Simulation summary

[HSE06 ΔSCF on r2SCAN geometries] amorphous InGaO_x (In/Ga = 1/1), O atom (neighbours Ga at 1.97 Å (which has 3 O), Ga at 1.98 Å (6 O), In at 2.08 Å (5 O), Ga at 2.28 Å (5 O); 2.54 Å from the defect) at an O vacancy holding two H (charge 0; as two H on metals; the missing O was bonded to 1 In and 2 Ga; nearest metals Ga at 1.9 Å, Ga at 2.0 Å, In at 2.2 Å, In at 3.5 Å and Ga at 3.7 Å) (remark: not checked against measurements; a learned potential made the glass): oxygen 1s core-level binding energy minus its mean value in the film without defects = 0.39 eV
[HSE06-D3(BJ)//r2SCAN+rVV10] clean Si(001)-(2×1), reaction Pb (adatom) + Si (top layer) → Pb (top layer) + Si (adatom) (incorporation of an adatom), 2.36 nm² slab cell (remark: not checked against measurements): incorporation energy (negative if favourable) = 0.33 eV
[LAK on r2SCAN geometries] amorphous InZnO_x (In/Zn = 1/2), O atom (bonded to 2 In and 2 Zn; 3.81 Å from the defect) at an O vacancy (charge 0; the missing O was bonded to 2 In and 2 Zn; nearest metals In at 1.5 Å, Zn at 1.9 Å, In at 2.6 Å, Zn at 3.0 Å and Zn at 3.0 Å) (remark: such values missed their lab check; a learned potential made the glass; the sign means little, as η is near 1): ¹⁷O QCC (C_Q) = -0.93 MHz
[r2SCAN+rVV10] wurtzite Al0.67Sc0.33N with Mg on 8.33% of the cation sites and Ti on 8.33% of the cation sites, stress-free, one quasi-random Al24Sc16Ti4Mg4N48 cell, single domain (remark: this method missed its lab check; uncertain, as one strain is very soft; functionals disagree widely): piezoelectric charge constant d33 = 61.0 pm/V